First-principles data

Crystal & Space group & Case & Theory & Remark & CBM effective mass [mₑ] \\
\hline
C6H6N2O4S & Cc & at 4.5 GPa & r2SCAN+D3(BJ) & doubtful & 4.09 \\
Cs3RbSe2 & Ibam & - & GGA-PBEsol & - & 0.32 \\
C8H7ClO2Ru & P-1 & at 4 GPa & r2SCAN+D3(BJ) & doubtful & 2.87 \\
ordered Mg0.5Zn0.5Se0.5Te0.5 & R3m & - & HSE & - & 0.15 \\
ordered SnTe0.25S1.75 & P3m1 & +3% isotropic strain within the (0001) plane & r2SCAN+D3(BJ) & - & 0.47 \\
C10H10Br4N2Pt & C2/m & applied [001]–[010] shear of +1.5% & r2SCAN+D3(BJ) & - & 2.99 \\
alpha-ZrBaP2O8 & C2/m & - & rSCAN & - & 1.55 \\
C4H4Cl2HgN2 & C2/c & - & rVV10 & - & 2.40 \\